DFT results

r2SCAN meta-GGA predicts that lacunar spinel GaNb<sub>4</sub>S<sub>8</sub>(110) surface (terminated by 2 S, with Nb beneath) has a surface energy of 0.69 J/m2.
r2SCAN+rVV10 predicts that a random mixed crystal of Cu<sub>2</sub>CdSnTe<sub>2.5</sub>S<sub>1.5</sub> [I-42m] has a volume of 26.1 Å³/atom.
r2SCAN+rVV10 with HSE06 band edges gives a substitutional Pr impurity at the Ag site in AgAuCl₄ (silver gold chloride) [C2/c] a unpaired electrons outside 4f shells (charge +2) of 0.00, a unpaired electrons outside 4f shells (charge +1) of 1 and a unpaired electrons outside 4f shells (charge 0) of 2.
r2SCAN with HSE06 band edges predicts that V<sub>O</sub> in Bi<sub>2</sub>MgO<sub>5</sub> [Pbca] (site 8c at 0.03 0.68 0.69) (remark: further charges may be stable) has a zero phonon line (hole capture at charge +1) of 0.93 eV, a relaxation energy (hole capture at charge +1) of 0.66 eV, a mean phonon energy (hole capture at charge +1) of 30 meV, a lower bound on the Huang Rhys factor (hole capture at charge +1) of 21.9 and a classical barrier to nonradiative capture (hole capture at charge +1) of 0.03 eV.
r2SCAN+U+rVV10 predicts that Cl<sub>7</sub>CsTi<sub>2</sub>(001) surface [P2<sub>1</sub>/m] (terminated by Cs (out of CsCl<sub>3</sub>), with 3 Cl (out of CsCl<sub>3</sub>) and Ti<sub>2</sub>Cl beneath, from the bulk band edges) has an ionization potential of 4.13 eV.
r2SCAN meta-GGA gives the (10-11) surface of ScMgAu2Zn2 [P-3m1] (ending in half a plane of Sc over Zn) a tensile surface stress averaged over directions of 0.9 N/m.
HSE06 hybrid DFT predicts that the (11-20) surface of Sr3MoO6 [R-3] (ending in O (out of SrO2) over 2 Sr, from the bulk band edges) has an electron affinity of 1.18 eV.
r2SCAN+rVV10 predicts that C<sub>10</sub>H<sub>8</sub>CoN<sub>8</sub>O<sub>2</sub>(100) surface [P-1] (N-terminated, with N and 2 C beneath, from the bulk band edges) has an ionization potential of 6.23 eV.